Simulation summary

DFT (PBEsol) predicts that Li2ZnIn2Se4S (space group Cm, no. 8) has a formation enthalpy of -0.8 eV/atom.
DFT (PBEsol) predicts that Cd3AlGa2Sb3Te3 (space group Cm) has a formation enthalpy of -0.2 eV/atom.
MS-PBEl predicts that BaAg2S2 (space group I41/amd, no. 141) (remark: doubtful: it includes the strain energy of another functional's geometry) has a formation enthalpy of -0.9 eV/atom.
optB88-vdW gives L12 ZrPt3 (space group Pm-3m, no. 221) a formation enthalpy of -1.1 eV/atom. Experimentally, ZrPt3 (P63/mmc) has a formation enthalpy of -552 kJ/mol, or -1.43 eV/atom (298 K).
DFT (LDA) predicts that MgHgS2 (space group Pmn21) has a formation enthalpy of -0.9 eV/atom.
vdW-DF gives Na2SrSnBr6 (space group R3, no. 146) a formation enthalpy of -1.9 eV/atom.
rSCAN gives ordered Ba0.5Sr0.25Ca0.25 (space group Cmmm, no. 65) (remark: doubtful: it includes the strain energy of another functional's geometry) a formation enthalpy of 0.0 eV/atom.
HSE06+D3(BJ) predicts that HfSn2S4Se2 (space group P-3m1, no. 164) has a formation enthalpy of -1.0 eV/atom.